At the MS0 level, neutral V_Hf (13-fold site) in Hf₆PtIn₂ (P-62m) (27-atom simulation cell) shows a density of states within about 0.4 eV of the Fermi level of 0.851 states/eV per atom.
According to DFT-PBEsol, LaPdCd (P31m) has a density of states within about 0.4 eV of the Fermi level of 0.696 states/eV per atom.
According to optPBE-vdW, Ni8Cu2Au (C2/m) has a density of states within about 0.4 eV of the Fermi level of 1.388 states/eV per atom, a spin polarisation near the Fermi level of -49.03 % and a largest spin moment on one atom of 0.565 μB.
According to MS-PBEl, Sn_In in AuCuIn (I4mm) (11.1% Sn substitution) has a density of states within about 0.4 eV of the Fermi level of 0.305 states/eV per atom.